First-principles data

KFeF3 (Ibam)
functional: r²SCAN+U
formation energy: -2.8 eV/atom

NaLiAs2Te4 (R-3m)
functional: r²SCAN+rVV10
formation energy: -0.4 eV/atom

Na2LiSbS4 (I-42m)
functional: r²SCAN
formation energy: -0.9 eV/atom

Na2TlAlTe4 (I-42m)
functional: r²SCAN+rVV10
formation energy: -0.7 eV/atom

Th2N2Se (P-3m1)
functional: r²SCAN+rVV10
formation energy: -2.2 eV/atom

Hg4Sc2O5 (C2/m)
functional: r²SCAN
formation energy: -1.8 eV/atom

NaCu2SbS4 (I-42m)
functional: r²SCAN
formation energy: -0.5 eV/atom

Cs2SbP (P2_12_12_1)
functional: r²SCAN+rVV10
formation energy: -0.6 eV/atom

InSCl (R-3m)
functional: rev-vdW-DF2
formation energy: -0.9 eV/atom

ScRu2Si2 (I4/mmm)
functional: PBEsol
formation energy: -0.8 eV/atom

PbHgS2 (R-3m)
functional: r²SCAN
formation energy: -0.4 eV/atom

Cd6Ti6O17(TeO3) (P1)
functional: r²SCAN
formation energy: -2.4 eV/atom

imiterite (Ag2HgS2)
functional: r²SCAN
formation energy: -0.2 eV/atom

LiSi8 (P-6m2)
functional: r²SCAN
formation energy: 0.1 eV/atom

LaAuCd (P-62m)
functional: r²SCAN
formation energy: -0.7 eV/atom

Zn2PI (P-4m2)
functional: r²SCAN
formation energy: -0.4 eV/atom